First-principles data

compound & space group & functional & remark & result \\
\hline
Be$_{3}$Zn$_{2}$MgAs$_{3}$H$_{3}$ & R3 & LDA & doubtful: it includes the strain energy of another functional's geometry & ΔH$_{f}$ -0.01 eV per atom \\
AgCuSi$_{2}$N$_{2}$O$_{2}$ & Pm & PBEsol & - & calculated energy gap 1.04 eV \\